Calculations on planar-constrained hexagonal h-Al0.67Sc0.33N with 2.08% of the cations replaced by In (fully relaxed, single Al31Sc16InN48 SQS) with PBEsol (remark: not checked against measurements) yield an a-axis lattice parameter of 3.444 Å and a lattice constant c of 4.282 Å.
With r2SCAN+rVV10, we obtain for planar-constrained hexagonal h-Al0.75Sc0.25N with 16.7% of the cations replaced by La (pinned to the wurtzite polymorph's (0001) surface mesh, biaxial in-plane strain of +3%, cation disorder from a single Al28Sc12La8N48 SQS) (remark: not checked against measurements) an a-axis lattice parameter of 3.465 Å and a lattice constant c of 4.685 Å.
Calculations on cubic YAg (space group No. 221) with PBEsol yield an a-axis length of 3.583 Å. Experiment gives YAg (Pm-3m) a = 3.62 Å (CsCl type, 298 K).
Calculations on polar orthorhombic ZrO2 with Sn substituting for 18.8% of the cations (fully relaxed, single Zr26Sn6O64 SQS) with PBEsol (remark: not checked against measurements) yield an a-axis lattice parameter of 5.290 Å, a b-axis length of 5.042 Å and a lattice constant c of 5.083 Å.
Calculations on Gd-doped polar orthorhombic Hf0.5Zr0.5O2 (Pca2₁) with Gd on 6.25% of cation sites and charge-compensating vacancies on 1.56% of O sites ((001) film, -3% epitaxial strain, one Hf15Zr15Gd2O63 SQS supercell) with r2SCAN (remark: not checked against measurements) yield an a-axis lattice parameter of 5.126 Å, a b-axis length of 4.918 Å and a lattice constant c of 5.215 Å.
With PBEsol, we obtain for planar-constrained hexagonal h-AlN with 16.7% of the cations replaced by Lu (pinned to the wurtzite polymorph's (0001) surface mesh, biaxial in-plane strain of -1%, cation disorder from a single Al40Lu8N48 SQS) (remark: not checked against measurements) an a-axis lattice parameter of 3.182 Å and a lattice constant c of 4.605 Å.
Calculations on wz-Ga0.75Sc0.25N with a cation-site In concentration of 2.08% (fully relaxed, single Ga35Sc12InN48 SQS) with PBEsol (remark: not checked against measurements) yield an a-axis lattice parameter of 3.274 Å and a lattice constant c of 5.211 Å.
Calculations on anatase TiO2 co-doped with 4 Sc and 4 Ta on Ti sites per 8 formula units (most stable ordering identified (P2/c), optimized at zero stress, undistorted anatase axes labeled so that a ≤ b) with PBEsol (remark: not checked against measurements) yield a cell length a of 3.920 Å, a cell length b of 3.920 Å, a lattice parameter c of 10.215 Å, a Vf.u. of 39.24 Å³ and a maximum lattice angle deviation from 90° of 0.5 deg.
With r2SCAN+rVV10, we obtain for planar-constrained hexagonal h-GaN with 8.33% of the cations replaced by B (pinned to the wurtzite polymorph's (0001) surface mesh, biaxial in-plane strain of +2%, cation disorder from a single Ga44B4N48 SQS) (remark: not checked against measurements) an a-axis lattice parameter of 3.188 Å and a lattice constant c of 4.993 Å.
Calculations on cubic PdAl2 (space group No. 225) with PBEsol yield an a-axis length of 5.887 Å.
Calculations on Pca21-phase Hf0.5Zr0.5O2 doped with 6.25% Ga and 6.25% Sc (cation-site basis) and containing 3.12% compensating O vacancies (O-site basis) (fully relaxed, single Hf14Zr14Ga2Sc2O62 SQS) with LDA (remark: not checked against measurements; a more distorted form of the stress-free polar phase is lower) yield an a-axis lattice parameter of 5.182 Å, a b-axis length of 4.993 Å and a lattice constant c of 5.014 Å.
Calculations on columnar-ordered B-substituted wurtzite AlN (B on 8.33% of cation sites, filled columns parallel to the c axis) (Al44B4N48 cell at its equilibrium lattice parameters) with LDA (remark: not checked against measurements) yield an a-axis lattice parameter of 3.047 Å and a lattice constant c of 4.868 Å.